First-principles data

Formula	System	Method	Remark	Result
perovskite BaTiO3 with 1 Ca substituting for Ti and 1 O vacancy per 8 formula units	stress-free P1 cell, most stable ordering found, pseudocubic frame with a ≤ b ≤ c	PBEsol on r2SCAN+rVV10 geometries	not checked against measurements; a lower form of the perovskite cell exists; functionals give different space groups	avg. Ca Born effective charge (BEC, aa component) 2.73 e; bb component of the Born effective charge tensor averaged over Ca sites 3.21 e; average dynamical effective charge of calcium in the c direction 3.25 e; avg. O Born effective charge (BEC, aa component) -2.94 e; bb component of the Born effective charge tensor averaged over O sites -2.62 e; average dynamical effective charge of oxygen in the c direction -2.66 e
CaHfO3 in its perovskite form	pseudomorphic (001) layer, equibiaxial strain -2%, crystal symmetry P21/m, pseudocubic axis convention a ≤ b	PBEsol on r2SCAN+rVV10 geometries	not checked against measurements	avg. Ca Born effective charge (BEC, aa component) 2.44 e; bb component of the Born effective charge tensor averaged over Ca sites 2.34 e; average dynamical effective charge of calcium in the c direction 2.47 e; avg. Hf Born effective charge (BEC, aa component) 5.68 e; bb component of the Born effective charge tensor averaged over Hf sites 5.56 e; average dynamical effective charge of hafnium in the c direction 5.57 e